{"formula": "polar orthorhombic (Pca21) ZrO2 with La on 6.25% of the cation sites and compensating vacancies on 1.56% of the O sites", "case": "(111) film at 0% biaxial strain, one quasi-random Zr30La2O63 cell, lowest unconstrained path found for polarization reversal in 32 formula units", "xc": "r2SCAN+rVV10", "cell volume per cation at the saddle point [Å^3]": 34.52, "calculated energy band gap (at the transition state) [eV]": 4.08}
{"formula": "Pca2₁ ZrO₂ with 6.25% Ga on cation sites, compensated by vacancies on 1.56% of O sites", "case": "ε_xx = ε_yy = +1% referred to the polar phase's (111) plane, this phase's own lowest-energy orientation, one SQS realization, Zr₃₀Ga₂O₆₃", "xc": "r2SCAN+rVV10", "volume per cation site [Å^3]": 34.04, "mean biaxial stress (tension positive) [GPa]": 2.5}
{"formula": "calcium- and zirconium-codoped wurtzite AlN, with 16.7% and 16.7% of cation sites occupied, respectively", "case": "-3% biaxially strained (0001) film, disorder represented by a single Al₃₂Ca₈Zr₈N₄₈ SQS, concerted polarization flip through the flat-layered hexagonal structure", "xc": "r2SCAN+rVV10", "cell volume per cation at the saddle point [Å^3]": 24.75, "c/a ratio at the transition state": 1.734, "calculated energy band gap (at the transition state) [eV]": 1.74}
{"formula": "polar Pca2₁ HfO₂ with anion-site N at 3.12% and charge-compensating O vacancies at 1.56% of the O sites", "case": "epitaxially matched to polar-phase (001) at 0% in-plane biaxial strain, oriented to minimize its own energy, Hf₃₂O₆₁N₂ cell", "xc": "r2SCAN+rVV10", "volume per cation site [Å^3]": 33.21, "mean biaxial stress (tension positive) [GPa]": 0.0}
{"formula": "calcium- and titanium-codoped wurtzite AlN, with 16.7% and 16.7% of cation sites occupied, respectively", "case": "(0001) film, ε_xx = ε_yy = +3%, single SQS cell (Al₃₂Ca₈Ti₈N₄₈), lowest unconstrained switching pathway found, 48 f.u. switched", "xc": "r2SCAN+rVV10", "cell volume per cation at the saddle point [Å^3]": 23.83, "c/a ratio at the transition state": 1.467, "calculated energy band gap (at the transition state) [eV]": 1.52}
{"formula": "polar Pca2₁ ZrO₂ with cation-site fractions of 3.12% Sr and 6.25% Nb", "case": "zero stress, one Zr₂₉Nb₂SrO₆₄ SQS supercell, coherent switching, oxygen moving across the cation planes, Pbcm pathway", "xc": "r2SCAN+rVV10", "cell volume per cation at the saddle point [Å^3]": 33.29, "calculated energy band gap (at the transition state) [eV]": 3.68}
{"formula": "rock salt ZnO with S on 2.08% of the anion sites", "case": "unstrained Zn₄₈O₄₇S supercell", "xc": "r2SCAN+rVV10", "volume per cation site [Å^3]": 19.51}
{"formula": "zinc- and titanium-codoped wurtzite AlN, with 16.7% and 16.7% of cation sites occupied, respectively", "case": "(0001) film, ε_xx = ε_yy = +2%, single SQS cell (Al₃₂Zn₈Ti₈N₄₈), lowest unconstrained switching pathway found, 48 f.u. switched", "xc": "r2SCAN+rVV10", "cell volume per cation at the saddle point [Å^3]": 22.40, "c/a ratio at the transition state": 1.539, "calculated energy band gap (at the transition state) [eV]": 1.03}